HfPt6Sn [R-3m] by r²SCAN => bulk modulus 232 GPa
CsBi6NiGe4Te18 [P-3m1] by r²SCAN+rVV10 => bulk modulus 8 GPa